First-principles data

* MoTaC₂ (R3̄m, no. 166), +2.4% equibiaxial strain in (101̄0): PET-OMat-S (machine-learned potential) mean atomic volume 11 Å³/atom